Computed values

r2SCAN run on baddeleyite-type hafnium dioxide, niobium substituting for hafnium paired with an interstitial hydrogen atom, C1 geometry, q = -1 finished: bond length H-Nb (at the defect) = 1.770 Å, net spin moment = 1 μB